{"formula": "α-cristobalite SiO2 (101) with silanol number α_OH = 4.9 nm⁻² (single silanols)", "case": "C atom (in C9H17N2Zr; bonded to H, 2 C and Zr; one of 5 alike) of the adsorbed product of the step O-H* + ZrCp(NMe2)3 → O-Zr(C5H5)(NMe2)2* + HNMe2, coverage 0.61 per nm²", "xc": "r2SCAN on r2SCAN+rVV10 geometries", "remark": "the product may have lower forms", "initial-state Bader charge of C (no core hole) [e]": -0.15, "net Bader charge of the core-ionized carbon atom, core-hole charge included [e]": -1.29, "gain in QTAIM electron population of the adsorbate due to the core hole (exaggerates the charge transfer)": 0.09, "CLS_max − CLS_min for C 1s over like atoms (initial state) [eV]": 0.09}
{"formula": "Ru(0001) with a quarter monolayer of atomic oxygen adsorbed at hcp hollows in a (2×2) arrangement", "case": "C atom (bonded to 3 F and C) of intact adsorbed CF3COOH, coverage 0.99 per nm²", "xc": "r2SCAN on r2SCAN+rVV10 geometries", "initial-state Bader charge of C (no core hole) [e]": 1.93, "net Bader charge of the core-ionized carbon atom, core-hole charge included [e]": 0.86, "gain in QTAIM electron population of the adsorbate due to the core hole (exaggerates the charge transfer)": 0.67}
{"formula": "hydroxylated monoclinic HfO2(-111), with 2.3 terminal OH and 2.3 bridging OH per nm²", "case": "C atom (in C3H9HfNO; bonded to 2 H, N and C) of the adsorbed product of the step (O)2Hf(NEtMe)2* + H2O → (O)2Hf(NEtMe)(OH)* + HNEtMe (earlier: Hf(NEtMe)4 binds at O-H and loses NEtMe as HNEtMe, then the grafted group loses NEtMe as HNEtMe to another O-H), coverage 0.76 per nm²", "xc": "r2SCAN on r2SCAN+rVV10 geometries", "remark": "the product may have lower forms", "initial-state Bader charge of C (no core hole) [e]": 0.44, "net Bader charge of the core-ionized carbon atom, core-hole charge included [e]": -0.73, "gain in QTAIM electron population of the adsorbate due to the core hole (exaggerates the charge transfer)": 0.16}